First-principles data

Within r2SCAN on r2SCAN+rVV10 geometries, a C atom (in C4H12N2Si; bonded to 3 H and N; one of 3 alike) of the adsorbed product of the step N-SiH(NMe2)2* + H → N-SiH(NMe2)(NMeCH2)* + H2 (earlier: SiH(NMe2)3 binds at N-H and loses NMe2 as HNMe2) on β-Si3N4(0001) with 6.0 NH2 and 6.0 NH per nm² (coverage 0.67 per nm²) (remark: the product may have lower forms) is found to have a Q_Bader of C (ground state) of 0.36 e, a final-state Bader charge of C, including the core-hole charge of -0.74 e, a screening electrons gained by the adsorbate with the core hole (Bader count, which overstates charge transfer) of 0.09 and an initial-state C 1s CLS range over like atoms (max − min) of 0.24 eV. Within r2SCAN on r2SCAN+rVV10 geometries, a C atom (in C2H6Al; bonded to 3 H and Al) of the adsorbed product of the step O-H* + AlMe3 → O-AlMe2* + CH4 on surface-hydroxylated m-HfO2(-111) (2.3 OH_t and 2.3 OH_br per nm²) (adsorbed at an areal density of 0.76/nm²) (remark: the product may have lower forms) is found to have a Q_Bader of C (ground state) of -0.69 e, a final-state Bader charge of C, including the core-hole charge of -1.35 e and a screening electrons gained by the adsorbate with the core hole (Bader count, which overstates charge transfer) of 0.11. A C atom (in a molecule with no bond to the surface; bonded to 3 H and C; one of 6 alike) of intact adsorbed Mo(NtBu)2(NMe2)2 on α-cristobalite SiO2(101) surface with 4.9 single silanol groups per nm² (adsorbed at an areal density of 0.61/nm²) was studied in r2SCAN on r2SCAN+rVV10 geometries, where its Q_Bader of C (ground state) equals -0.01 e, its final-state Bader charge of C, including the core-hole charge equals -1.10 e, its screening electrons gained by the adsorbate with the core hole (Bader count, which overstates charge transfer) equals 0.05 and its initial-state C 1s CLS range over like atoms (max − min) equals 0.56 eV. Within r2SCAN on r2SCAN+rVV10 geometries, a C atom (in C2H5S; bonded to 2 H, C and S) of reacted EtSH (split into C2H5S (on Al) and H (on O)) on bare alpha-Al2O3 (1-102) (adsorbed at an areal density of 0.82/nm²) (remark: other products may be lower) is found to have a Q_Bader of C (ground state) of -0.03 e, a final-state Bader charge of C, including the core-hole charge of -1.08 e and a screening electrons gained by the adsorbate with the core hole (Bader count, which overstates charge transfer) of 0.15. Within r2SCAN on r2SCAN+rVV10 geometries, a C atom (bonded to O and Co) of intact adsorbed CoCp(CO)2 on clean (010)-oriented NiSi surface (Pnma convention, b shorter than a and c) (adsorbed at an areal density of 0.89/nm²) (remark: the thin slab distorts; the surface is metastable, as it has a lower form; partly dissociated, with a bond stretched by over 18%) is found to have a Q_Bader of C (ground state) of 0.92 e, a final-state Bader charge of C, including the core-hole charge of 0.28 e and a screening electrons gained by the adsorbate with the core hole (Bader count, which overstates charge transfer) of 0.91. A germanium-on-silicon substitution neighboring a vanadium-on-silicon substitution in 4H-SiC in #186 (4H, +1 charge state, two Si sites coordinated by 4 C (1.89–1.90 Å) and by 4 C (1.88–1.89 Å) respectively) was studied in r2SCAN, where its q_Bader(C) for one atom 1.2 Å from the defect center equals -2.07 e, its average Bader charge of 2 C atoms 2.5 Å from the defect center (lower-valued of 2 types at that distance) equals -2.46 e, its C Bader charge averaged over 2 atoms of the type with the higher signed value among 2 types 2.5 Å from the defect center equals -2.37 e, its q_Bader(Si) for one atom 2.7 Å from the defect center equals 2.78 e, its q_Bader(C) for one atom 3.3 Å from the defect center equals -2.37 e and its q_Bader(C) for one atom 3.4 Å from the defect center equals -2.44 e. Within r2SCAN on r2SCAN+rVV10 geometries, a C atom (bonded to 2 H and 2 C; one of 2 alike) of intact adsorbed Ru(EtCp)2 on clean p(2×2)-reconstructed Si0.5Ge0.5(100) surface with asymmetric dimers (adsorbed at an areal density of 0.82/nm²) (remark: one random arrangement of the alloy; partly dissociated, with a bond stretched by over 18%) is found to have a Q_Bader of C (ground state) of 0.06 e, a final-state Bader charge of C, including the core-hole charge of -1.08 e, a screening electrons gained by the adsorbate with the core hole (Bader count, which overstates charge transfer) of 0.22 and an initial-state C 1s CLS range over like atoms (max − min) of 0.29 eV. A C atom (bonded to N and 3 C; one of 2 alike) of intact adsorbed SiH2(NHtBu)2 on 1 ML H(fcc)/Ru(0001) (adsorbed at an areal density of 0.63/nm²) was studied in r2SCAN on r2SCAN+rVV10 geometries (remark: at best metastable, as a reacted form is lower; a charge-transfer final state, so the main line may lie higher), where its final-state Bader charge of C, including the core-hole charge equals -0.68 e and its screening electrons gained by the adsorbate with the core hole (Bader count, which overstates charge transfer) equals 0.44. Within r2SCAN on r2SCAN+rVV10 geometries, a C atom (in C2H3O2; bonded to 2 O and C) of the adsorbed product of the step OH* + AcOH → OAc* + H2O on hydroxylated anatase TiO2(001) at a terminal OH coverage of 4.7 nm⁻² (adsorbed at an areal density of 0.78/nm²) (remark: the real surface's full reconstruction is left out; the product may have lower forms) is found to have a Q_Bader of C (ground state) of 1.59 e. A C atom (bonded to 3 H and C; one of 4 alike) of intact adsorbed SiH2(NEt2)2 on clean (111) surface of copper (adsorbed at an areal density of 0.67/nm²) was studied in r2SCAN on r2SCAN+rVV10 geometries, where its Q_Bader of C (ground state) equals -0.02 e and its initial-state C 1s CLS range over like atoms (max − min) equals 0.32 eV. A C atom (bonded to O and Co, and to 3 W of the surface; one of 2 alike) of intact adsorbed CoCp(CO)2 on bare W(110) (coverage 0.88 per nm²) was studied in r2SCAN on r2SCAN+rVV10 geometries (remark: at best metastable, as a reacted form is lower), where its Q_Bader of C (ground state) equals -0.26 e, its final-state Bader charge of C, including the core-hole charge equals -0.77 e and its screening electrons gained by the adsorbate with the core hole (Bader count, which overstates charge transfer) equals 1.06. A C atom (in C6H18HfN3; bonded to 3 H and N; one of 6 alike) of the adsorbed product of the step N-H* + Hf(NMe2)4 → N-Hf(NMe2)3* + HNMe2 on θ-TaN(0001), with a full layer of NH in the places of the next N (adsorbed at an areal density of 1.12/nm²) was studied in r2SCAN on r2SCAN+rVV10 geometries (remark: an idealized termination; the program warned about the relaxation's electronic state; the product may have lower forms; the hole is probably overscreened in this small cell), where its final-state Bader charge of C, including the core-hole charge equals -0.76 e and its screening electrons gained by the adsorbate with the core hole (Bader count, which overstates charge transfer) equals 0.38.